First-principles data

r²SCAN predicts that an O atom (bonded to 1 In and 3 Ga; 2.62 Å from the defect) at an O vacancy holding two H (charge +2; as one H on metal and a hydroxyl; the missing O was bonded to 2 In, 1 Ga and 1 Zn; nearest metals In at 2.0 Å, Zn at 2.1 Å, Ga at 2.3 Å, In at 2.8 Å and Zn at 3.2 Å) in amorphous InGaZnO4 (remark: not checked against measurements; a learned potential made the glass; without the cell's charged background, about 0.2 eV higher per unit of positive charge; with the core hole its sign may differ) has an initial-state chemical shift of the O 1s binding energy from its mean in the defect-free film of 0.32 eV and an O 1s binding energy shift without final-state effects, relative to the same atom in the absence of the defect of 0.12 eV.